{"formula": "Na₂CdBr₄", "sg": "Cmmm", "xc": "r2SCAN+rVV10", "theoretical minimum direct band gap [eV]": 3.75}
{"formula": "indium selenochloride", "sg": "Pnnm", "xc": "HSE06+D3", "theoretical minimum direct band gap [eV]": 2.73, "density ρ [g cm⁻³]": 4.65, "experiment": "InSeCl (CdCl2 type, R-3m): density = 4.52 g/cm³ (experimental density, not X-ray)"}